First-principles data

Task: estimate the r2SCAN+rVV10 result for the band of the C-C stretch of CH3 bonded to C (mixed with the rock of CH3 bonded to C; the higher in wavenumber of 2 such; 2 modes per cell) at the reacting site after the step O-H* + Hf(OEt)4 → O-Hf(OEt)3* + EtOH on alpha-cristobalite SiO2 (101) surface carrying 4.9 × 10¹⁴ single silanols/cm² (cell area 1.6 nm²) (remark: not checked against measurements; the product may have lower forms).
Answer: IR intensity per cell from the dynamic dipole normal to the surface 57 km/mol